HSE06 ΔSCF on r2SCAN+rVV10 geometries gives an F atom (bonded to C; one of 3 alike) of intact adsorbed CF4 on bare (-111) surface of monoclinic ZrO2 (surface concentration Γ = 0.75 nm⁻²) (remark: its lab check passed, but had no case like this) a core-level F 1s binding energy (from the vacuum level of the adsorbate-free surface, calibrated to one measured line) of 695.17 eV.
PBEsol ΔSCF on r2SCAN+rVV10 geometries predicts that an F atom (bonded to 3 Ti of the surface) of reacted MoF6 (split into F4MoO (with O from the slab, on O and Ti) and 2 × F (on Ti)) on clean rutile TiO2(110) (surface concentration Γ = 0.87 nm⁻²) (remark: its lab check passed, but had no case like this; other products may be lower) has a core-level F 1s binding energy (from the vacuum level of the adsorbate-free surface, calibrated to one measured line) of 691.22 eV.
HSE06 ΔSCF on r2SCAN+rVV10 geometries predicts that an F atom (in a molecule with no bond to the surface; bonded to I; F-I 1.89 Å; one of 4 alike) of intact adsorbed IF5 on α-cristobalite SiO2(101) with 4.9 single silanols per nm² (coverage 0.61 per nm²) (remark: its lab check passed, but had no case like this) has a core-level F 1s binding energy (from the vacuum level of the adsorbate-free surface, calibrated to one measured line) of 691.62 eV.
r2SCAN ΔSCF on r2SCAN+rVV10 geometries predicts that an F atom (in ClF2; bonded to Cl) of reacted ClF3 (split into ClF2 (on Hf and O) and F (on Hf)) on hydroxylated monoclinic HfO2(001) surface (7.6 bridging OH/nm²) (surface concentration Γ = 0.95 nm⁻²) (remark: its lab check passed, but had no case like this; other products may be lower; less sure, as electrons probably drifted into a level that the hole pulls down) has a core-level F 1s binding energy (from the vacuum level of the adsorbate-free surface, calibrated to one measured line) of 691.36 eV.
r2SCAN ΔSCF on r2SCAN+rVV10 geometries predicts that an F atom (in F5W; bonded to W; F-W 1.89 Å) of the adsorbed product of the step S-H* + WF6 → S-WF5* + HF on Ge(100)-(2×1) with every dimer capped by one SH and one H, the SH groups aligned on one side of the row (surface concentration Γ = 0.78 nm⁻²) (remark: its lab check passed, but had no case like this; the product may have lower forms; less sure, as electrons probably drifted into a level that the hole pulls down) has a core-level F 1s binding energy (from the vacuum level of the adsorbate-free surface, calibrated to one measured line) of 689.38 eV.
r2SCAN ΔSCF on r2SCAN+rVV10 geometries predicts that a surface F atom (bonded to Zn; 2.4 Å below the adsorbate-free surface's top heavy atom) beside reacted SiCl4 (split into Cl3Si (on O) and Cl (on Zn)) on fluorinated wurtzite ZnO(10-10), with 11.9 F per nm² (coverage 0.75 per nm²) (remark: its lab check passed, but had no case like this; the surface is metastable, as it has a lower form; other products may be lower) has a core-level F 1s binding energy (from the vacuum level of the adsorbate-free surface, calibrated to one measured line) of 690.90 eV.
HSE06 ΔSCF predicts that an added F atom (bonded to 1 Si at 1.62 Å; 0.3 Å into the amorphous InGaZnO4 from the interface) at an O vacancy with added H and F (charge +2; 0.9 Å into the amorphous InGaZnO4 from the interface) in a stack of SiO2 on InGaZnO4 (both amorphous, model 2) (remark: atoms' shifts narrowly missed their lab check; one small model of the interface) has a core-level F 1s binding energy (from the valence band maximum of amorphous InGaZnO4, calibrated to one measured line) of 685.54 eV.
r2SCAN ΔSCF on r2SCAN+rVV10 geometries predicts that a surface F atom (bonded to Si of the adsorbate; level with the adsorbate-free surface's top heavy atom) beside reacted SiH2I2 (split into FH2ISi (with F from the slab, with no bond to the surface) and I (on Si)) on dimerized Si(100) (2×1) with a monolayer of F, one on each dimer atom (surface concentration Γ = 0.85 nm⁻²) (remark: its lab check passed, but had no case like this; other products may be lower) has a core-level F 1s binding energy (from the vacuum level of the adsorbate-free surface, calibrated to one measured line) of 692.07 eV.